Computed values

Compound & System & Theory & Remark & Overall reaction energy per removed atom [eV] \\
\hline
α-AlF3(01-12) with one added AlF3 unit & reaction Al* + 3 F* + 3 C2H6(g) → Al(C2H5)3(g) + 3 HF(g) at the added Al atom (originally bonded to 5 F), 1.92 nm² cell & HSE06-D3(BJ)//r²SCAN+rVV10 & r2SCAN+rVV10 missed its lab check on which materials etch & 9.06 \\
ZrF4 (β polymorph), (100) surface & reaction Zr* + 4 F* + 4 Hhfac(g) → Zr vacancy + Zr(hfac)4(g) + 4 HF(g) at a top Zr atom (originally bonded to 6 F), 1.54 nm² cell & RPBE//r²SCAN+rVV10 & r2SCAN+rVV10 missed its lab check on which materials etch & 2.05 \\
(0001) LaF3 surface & reaction La* + 3 F* + TMEDA(g) → La vacancy + LaF3(TMEDA)(g) (TMEDA = tetramethylethylenediamine) at a top La atom (originally bonded to 9 F), 1.33 nm² cell & RPBE//r²SCAN+rVV10 & not checked against measurements & 1.98 \\
(0001) surface of fluorinated α-Al2O3, 10.2 F atoms/nm² & reaction Al* + 3 F* + SiH4(g) → Al vacancy + AlHF2(g) + SiH3F(g) at a top Al atom (originally bonded to 3 F and 3 O), in a rebuilt form of the surface, 1.37 nm² cell & rev-vdW-DF2//r²SCAN+rVV10 & r2SCAN+rVV10 missed its lab check on which materials etch; the starting site has a lower form; the surface has many rebuilt forms, and lower ones may exist & 4.44 \\